r2SCANh gives Cd8Mg7P32Si16Sn (P-4, No. 81) a V/N of 21 Å3/atom.